the (11$\bar{2}$0) YGa$_2$ surface (P6/mmm) (6.4 Å film) was studied in PBE (remark: doubtful), where its density of states within about 0.2 eV of the Fermi level equals 0.825 states/eV per atom. Within PBE, the (100) surface of SrIn2Al2 (Imm2) (9.4 Å film) is found to have a density of states within about 0.2 eV of the Fermi level of 0.485 states/eV per atom. Within RPBE, the (111) Pd surface (8.9 Å film) is found to have a density of states within about 0.2 eV of the Fermi level of 2.210 states/eV per atom. the (001) C54 TiSi$_2$ surface (Fddd) (6.4 Å film) was studied in PBEsol, where its density of states within about 0.2 eV of the Fermi level equals 0.880 states/eV per atom. Within LDA, the (10-11) surface of hcp Cd (P63/mmc) (11.9 Å film) (remark: doubtful: the cells may differ in a second way, such as a distortion that only some of them made, so their differences needn't come from the stated change) is found to have a density of states within about 0.2 eV of the Fermi level of 0.358 states/eV per atom. the (110) NiCu$_3$ surface (Pmmm) (8.2 Å film) was studied in LDA (remark: doubtful), where its density of states within about 0.2 eV of the Fermi level equals 0.595 states/eV per atom. Within r2SCAN, a (001) thin film of CoAl (about 12 Å thick (on the ordered crystal's own axes), with Si for the outermost Al) is found to have a density of states within about 0.2 eV of the Fermi level of 0.589 states/eV per atom, a spin polarisation near the Fermi level of -17.08 % and a largest spin moment on one atom of 1.149 μB. Within PBE, the (11-20) surface of MgPtO2 (R-3m) (5.9 Å film) is found to have a density of states within about 0.2 eV of the Fermi level of 1.072 states/eV per atom. Within LDA, MgAl2 (Cmcm) is found to have a density of states within about 0.2 eV of the Fermi level of 0.413 states/eV per atom. the (100) PtNiGe$_2$ surface (Pmn2$_1$) (3.6 Å film) was studied in r2SCAN, where its density of states within about 0.2 eV of the Fermi level equals 0.444 states/eV per atom. A (0001) thin film of Ti (about 14 Å thick) was studied in PBE, where its density of states within about 0.2 eV of the Fermi level equals 1.522 states/eV per atom. The (010) surface of CoNiAl5 (Cm) (7.0 Å film) was studied in PBEsol, where its density of states within about 0.2 eV of the Fermi level equals 0.586 states/eV per atom. Within r2SCAN, a (111) film of NbCd3 (about 12 Å thick, with Pb for the outermost Cd) is found to have a density of states within about 0.2 eV of the Fermi level of 0.553 states/eV per atom. A (111) thin film of AuIn$_2$ (about 11 Å thick) was studied in PBE, where its density of states within about 0.2 eV of the Fermi level equals 0.439 states/eV per atom. Within revPBE, a (0001) thin film of GaP (about 13 Å thick, with Al for the outermost Ga) is found to have a density of states within about 0.2 eV of the Fermi level of 0.646 states/eV per atom. Within r2SCAN, the (110) FeCoB surface (Fmmm) (7.1 Å film) is found to have a density of states within about 0.2 eV of the Fermi level of 0.599 states/eV per atom, a spin polarisation near the Fermi level of -42.48 % and a largest spin moment on one atom of 2.839 μB.